First-principles data

Calculations on the point defect Ag_Si in diamond cubic Si (space group Fd3̄m) (charge -1, spin 1, about C3v symmetry, nucleus: Si with 4 Si at 2.35 to 2.36 Å, 3.85 Å from the atom with the most spin, mean of 6 alike) with PBEsol on HSE06 geometries (remark: the ground state is unsure) yield a spin-up minus spin-down electron count in the atom's Voronoi cell of 0.039 electrons.
Calculations on the V_Si–Ti_Si center in 4H-SiC (4H polytype, charge -3, spin 1/2, on the hexagonal site of Si and the quasi-cubic site of Si, about C1 symmetry, nucleus: Ti with 4 C at 1.85 to 2.19 Å, part of the defect, 4.32 Å from the atom with the most spin) with HSE06 hybrid DFT yield a spin-up minus spin-down electron count in the atom's Voronoi cell of 0.006 electrons, an atomic p spin population ρp (PAW sphere) of 0.001 electrons and a d contribution to the site's PAW-sphere spin magnetisation of 0.005 electrons.
With r²SCAN on HSE06 geometries, we obtain for the N_O–C_O center in m-HfO₂ (charge 0, spin 1/2, on the O site with 4 Hf at a mean 2.20 Å and the O site with 3 Hf at a mean 2.08 Å, about C1 symmetry, nucleus: Hf with 6 O at 2.05 to 2.25 Å and 1 N at 2.55 Å, 3.87 Å from the atom with the most spin) (remark: this charge is never the stable one) a spin-up minus spin-down electron count in the atom's Voronoi cell of 0.017 electrons.
Calculations on the Oᵢ–As_Si center in α-quartz SiO₂ (charge 0, spin 1/2, about C1 symmetry, nucleus: Si with 4 O at 1.61 to 1.62 Å, 3.02 Å from the atom with the most spin) with PBEsol on HSE06 geometries yield a spin-up minus spin-down electron count in the atom's Voronoi cell of 0.000 electrons.